Simulation summary

CsHgInI6 (P312) was studied in PET-MAD-S 1.6 (machine-learned potential), where its cell volume per atom equals 49.3 Å^3/atom.
Al6AgLa (P4/mmm) was studied in DFT (PBEsol), where its D(E) averaged from about 0.2 eV below to about 0.2 eV above EF equals 0.285 states/eV per atom.
PbCaSSe (R3m) was studied in DFT (PBEsol), where its electron effective mass equals 0.22 m_0.
Within HSE12s, Cr2TaSiC4 (P3m1) (4.5 GPa) (remark: doubtful) is found to have a cell volume per atom of 11.7 Å^3/atom.